First-principles data

formula  symmetry  experiment  method  bulk modulus K [GPa]
PdIn3  Cmcm  -  DFT-r2SCAN  74
hexagonal Mo4GaGeC2  P-6m2  -  DFT-r2SCAN  215
Sc3Cu3Ge2Si  P-62m  -  DFT-r2SCAN  117
CaZn  Pnma  -  DFT-r2SCAN  34
Y2Pd3AgAl4  P-4m2  -  DFT-r2SCAN  109
tetragonal SrCu2(BO3)2 (SCBO)  I-42m  -  DFT-r2SCAN  79
HfPd2Zn3  P6/mmm  -  DFT-r2SCAN  149
Y2Zn12Al5  R-3m  -  DFT-r2SCAN  90
hexagonal TaNbCAs  P63mc  -  DFT-r2SCAN  224
tetragonal CaZnBi2  I4/mmm  -  r²SCAN+rVV10  42
monoclinic La3Co2Al3  C2/m  -  DFT-r2SCAN  64
SrMg2Ga2N4  Cm  -  DFT-r2SCAN  129
hexagonal Cs2S2O6 (cesium dithionate)  P63mc  Cs2S2O6 (hexagonal): bulk modulus 14.97 GPa (293 K, adiabatic, Hill average of single-crystal constants, optical)  DFT-r2SCAN  15
rhombohedral CoNi4  R-3m  -  DFT-r2SCAN  221
orthorhombic HfGeSi  Cmcm  -  DFT-r2SCAN  127
Cd5TeS4  I-4m2  -  r²SCAN+rVV10  58